## amorphous In-Ga oxide (In:Ga = 1:2), O atom (bonded to 1 In and 2 Ga; to 2 In and 2 Ga without the defect; 2.47 Å from the defect) at interstitial H (charge +1; as a hydroxyl; nearest metals Ga at 2.5 Å, In at 2.9 Å, In at 2.9 Å, Ga at 3.0 Å and Ga at 3.2 Å)
r2SCAN results
remark: such values missed their lab check; a learned potential made the glass; the structure isn't a minimum in HSE06
¹⁷O C_Q: 3.88 MHz
η_Q: 0.33

## zinc-blende gallium monoarsenide (F-43m), N-Si pair (N_As–Si_Ga), lowest-energy structure taken separately for each charge
DD-r2SCAN results
trace of the relaxation volume tensor for q = -1, E_F at the VBM: -24.1 Å^3
Ω_rel for q = -1 with E_F at the conduction-band minimum: -42.3 Å^3
lowest (most negative or least positive) strain derivative of the formation energy among defect orientations, (001) biaxial tension, charge state -1, Fermi level at the valence band maximum: 101 meV/%
upper bound over defect orientations of the formation energy change per unit tensile biaxial strain in the (001) plane, charge -1, Fermi level at VBM: 185 meV/%
lowest slope of formation energy vs. tensile strain among defect orientations, uniaxial stress along [110], charge -1, Fermi level at the valence band maximum: -29 meV/%
max ∂E_form/∂ε for [110] uniaxial stress, tension positive, maximum taken over orientations, charge state q = -1, ε_F = VBM: 128 meV/%

## vapor-phase conversion of WHBr4 and BH3 into WH2Br3 and BH2Br by exchange of ligands
ωB97M-V//ωB97X-D3(BJ) results
remark: not checked against measurements; strong spin-orbit coupling is left out
ΔH_rxn at 298 K: -13.2 kJ/mol
reaction Gibbs energy Δ_rG at 100 °C and 1 bar: -25.5 kJ/mol
reaction Gibbs energy Δ_rG at 200 °C and 1 bar: -29.2 kJ/mol
reaction Gibbs energy Δ_rG at 300 °C and 1 bar: -33.1 kJ/mol
reaction Gibbs energy Δ_rG at 400 °C and 1 bar: -37.0 kJ/mol

## amorphous Al2O3 with a surface OH density of 7.2 nm⁻², Mo atom (in C12H31MoN4; bonded to 4 N, and to O of the surface) of reacted Mo(NtBu)2(NMe2)2 (turned into C12H31MoN4 (with H from the slab, on O)), surface coverage 0.45 nm⁻²
HSE06 ΔSCF on r2SCAN+rVV10 geometries results
remark: its lab check passed, but had no case like this; one small patch, and a learned potential made the glass; the surface is metastable, as it has a lower form; its calibration, in a metal, may not carry over; other products may be lower; less sure for a transition metal in a compound
Mo 3d5/2 core-level binding energy (CLBE, from the surface's pre-adsorption vacuum level, aligned to one measured peak): 236.56 eV

## Pt diffusion along the coincidence-site-lattice interface between Rh(111) and Al-terminated α-Al2O3(0001), periodic interface cell with 3:1 surface cells, 30° between the lattices, Al2O3 strain -2.2% × -2.2%
RPBE results
remark: the same calculation in r2SCAN missed its lab check; an idealized interface; the cell's two interfaces act on each other across the thin layer
ΔE for moving the solute from its most stable bulk Rh site to the segregation site (negative = downhill): -0.02 eV

## inward diffusion of O at the Al-terminated RuAl(100) surface, the most weakly bound atom of an adsorbed layer of 5.6 O atoms/nm² (4 per cell), with the others left on the surface, from its most stable site on the surface to that up to 2.15 Å deep
rev-vdW-DF2 + harmonic transition-state theory results
remark: not checked against measurements; rough, as the saddle is mainly a motion of other atoms; the saddle leads to a state with another adatom moved
log₁₀ rate constant (s⁻¹) at 200 °C: -20.0
log₁₀ rate constant (s⁻¹) at 300 °C: -14.3
log₁₀ rate constant (s⁻¹) at 400 °C: -10.3

## the reaction WOF4* → WF4* + O* on Si-terminated tetragonal WSi2(112) precovered with 4.8 CH3 per nm², 1.24 nm² cell
harmonic transition-state theory on optB88-vdW//rev-vdW-DF2 results
remark: the same calculation in rev-vdW-DF2 missed its lab check on clean surfaces' barriers; the surface itself rearranges; the layer rearranges into a higher form than its reference, and a lower one may exist; a lower path may have been missed; DFT didn't follow the whole path; may be too fast, as any rise to the separated fragments isn't counted
lg(k_fwd/s⁻¹) at 200 °C: -2.8
lg(k_fwd/s⁻¹) at 300 °C: -0.3
lg(k_fwd/s⁻¹) at 400 °C: 1.4
common logarithm of the reaction probability per surface collision from the gas phase at 300 °C, layer blocking not included: -12.1

## Sb_Si substitutional defect at the (114) symmetric [1-10]-tilt grain boundary in C11b MoSi2, solute on the Si site 1.6 Å away from the interface plane, boundary area of 0.81 nm² per solute atom
r2SCAN results
remark: not checked against measurements
segregation energy relative to a substitutional site in bulk MoSi2 (negative = favorable segregation): 0.00 eV

## 4H-SiC (P63mc), B on Si's site next to Be on Si's site, in its lowest form at each charge
HSE06 results
remark: not checked against measurements
Ω_rel at q = 0: -5.8 Å^3
rate of change of formation energy with (001) in-plane biaxial tensile strain at charge 0: 202 meV/%
strain derivative of the defect formation energy for uniaxial stress along [100] (tensile strain positive), charge state 0, minimum over defect orientations: 29 meV/%
maximum ∂E_form/∂ε over orientations, uniaxial tension along [100] with lateral relaxation, charge state 0: 126 meV/%

## initially bare diamond(100), with symmetric dimers (2×1), after adsorbing 19.8 Cl per nm², 1.01 nm² cell
rev-vdW-DF2//r2SCAN+rVV10 results
remark: a rebuilt layer, which a real surface needn't reach; r2SCAN+rVV10 missed its lab check on level shifts; r2SCAN+rVV10's magnetism here may be an artefact
vacuum level shift relative to the unmodified surface, referenced to the electrostatic potential deep in the slab: -0.01 eV

## non-crystalline In2O3, O atom (bonded to 3 In; 2.20 Å from the defect) at interstitial H (charge -1; as a hydroxyl; nearest metals In at 2.7 Å, In at 2.8 Å, In at 2.9 Å, In at 3.2 Å and In at 3.7 Å)
r2SCAN results
remark: such values missed their lab check; a learned potential made the glass; metals trap two of the electrons, and in HSE06 such forms are almost never as stable as charge +1
¹⁷O C_Q: 4.64 MHz
η_Q: 0.67

## Ti3SiC2 (titanium carbosilicide) (P63/mmc), Os-for-Ti substitution, most favorable crystallographically distinct site
r2SCAN results
remark: not checked against measurements
heat of solution of osmium (references: bulk Os and bulk Ti): 2.24 eV

## monoclinic gallium sesquioxide, Ca-In pair (Ca_Ga–In_Ga), charge 0, spin 1/2, on the Ga site with 6 O at a mean 2.00 Å and the Ga site with 6 O at a mean 2.00 Å, about C1 symmetry, nucleus: O with 2 Ga at 1.90 to 2.06 Å and 1 Ca at 2.32 Å, with the most spin
HSE06 results
¹⁷O HFC principal value A_ii (lowest in magnitude): 69.6 MHz
¹⁷O principal hyperfine coupling constant (middle by magnitude): 72.7 MHz
¹⁷O A-tensor eigenvalue of largest magnitude: -307 MHz
core correction A_1c to the ¹⁷O Fermi-contact hyperfine coupling: 107 MHz

## amorphous gallium zinc oxide with an atomic Ga:Zn ratio of 1:5, Zn atom (bonded to 4 O; 3.94 Å from the defect) at an O vacancy holding one H (charge +1; as H on metal; the missing O was bonded to 1 Ga and 2 Zn; nearest metals Ga at 1.7 Å, Zn at 1.9 Å, Zn at 2.1 Å, Ga at 3.2 Å and Zn at 3.2 Å)
r2SCAN results
remark: such values missed their lab check; a learned potential made the glass
⁶⁷Zn quadrupole coupling constant (C_Q): 26.7 MHz
η_Q: 0.65

## amorphous SiO2 with 4.1 OH per nm², band of the bend of CH bonded to two C and Hf (mixed with the C-C stretch of CH bonded to two C and Hf; antisymmetric deformation of CH3 bonded to N; the highest in wavenumber of 6 such; 3 modes per cell) at the reacting site before the step O-H* + (O)2Hf(C5H5)(NMe2)* → (O)3Hf(C5H5)* + HNMe2 (earlier: HfCp(NMe2)3 binds at O-H and loses NMe2 as HNMe2, then the grafted group loses NMe2 as HNMe2 to another O-H), 1.5 nm² cell
rev-vdW-DF2 results
remark: such values missed their lab check in r2SCAN+rVV10; one small patch, and a learned potential made the glass
intensity-weighted harmonic frequency ΣI_iω_i/ΣI_i: 1424 1/cm

## amorphous In-Ga-Zn-O (In:Ga:Zn = 5:1:3), O atom (bonded to 3 In and 1 Ga at 2.00 to 2.25 Å), pristine structure from quench run 6
LAK on r2SCAN geometries results
remark: such values missed their lab check; a learned potential made the glass
¹⁷O C_Q: 3.94 MHz